Calculated properties

With HISS+SOC, we obtain for a sheet of Hf2ZrTiSe8 [P2/m] (1 layer) an ionisation energy of 6.05 eV.

Calculations on the (010) facet of CsZnAs [#12] (8.3 Å thick film) with HSE06 hybrid DFT yield an ionisation energy of 2.83 eV.

With r2SCAN+SOC, we obtain for a sheet of CdCl2-type CoCl2 [R-3m] (1 layer) an ionisation energy of 6.90 eV.

Calculations on the (110) facet of InCu3O2 [#64] (9.2 Å thick film) with vdW-DF-cx yield an ionisation energy of 4.64 eV.

Calculations on the (001) facet of Rb2ZrCl2I4 [#12] (19.2 Å thick film) with DFT (PBEsol) yield an ionisation energy of 5.53 eV.

With DFT-LDA, we obtain for the (001) facet of wolframite-type gallium tantalate (12.4 Å thick film) an ionisation energy of 7.02 eV.

Calculations on the (100) surface of Ga6PAs5 [C2] (17.9 Å film) with MS0 yield an ionisation energy of 5.12 eV.

With MS0, we obtain for an ultrathin sheet of Ge2Bi2Se5 [#164] (1L) an ionisation energy of 5.54 eV.